Computed values

crystal, space group, system, method, remark, result, experiment
Sc5NiAg4, P4/mmm, "(110) surface, 9.3 Å film", r2SCAN meta-GGA, -, average distance from each atom to its closest neighbor 2.756 Å; slab thickness d between the centres of the outermost atoms 7.416 Å; shortest interatomic distance 2.490 Å, -
WRh, No. 123, "(101) surface plane, thickness t = 4.5 Å", PBEsol+DMFT, -, calculated energy gap 0.0 eV, "bulk WRh (phase not stated): band gap = 0 eV (a metal, no gap)"
La4Ti3O12, No. 148, "titanium-site tellurium (TeTi) (site 1 of 2), substituted fraction x = 1/6", PET-OMat-S (machine-learned potential), -, substitutional energy 7.6 eV, -
Mg3V2O8, No. 64, "vanadium-site iridium (Ir(V)), substituted fraction x = 1/4", DFT-LDA, doubtful: it includes the strain energy of another functional's geometry, substitutional energy 9.0 eV, -
Ti5In, No. 38, -, revTPSS, -, calculated energy gap 0.0 eV, -
InGa5P6, No. 25, -, r²SCAN+D4, doubtful: it includes the strain energy of another functional's geometry, heat of formation -0.5 eV per atom, -
orthorhombic BiCrO3, -, "bismuth-site tin (SnBi), substituted fraction x = 1/8", HSE06 hybrid DFT, not the ground state, unit-cell edge length a 5.557 Å; b lattice parameter 7.703 Å; c lattice constant 5.375 Å; average bond length at the dopant site (8 nearest neighbors) 2.485 Å; change in average atomic volume -0.560 %, -
In5AlAsP3Sb2, No. 6, -, HSE06 hybrid DFT, doubtful: it includes the strain energy of another functional's geometry, In5AlP4Sb2–In5AlAs4Sb2 mixing energy (Pm endmembers as reference) -0.628 meV per atom, -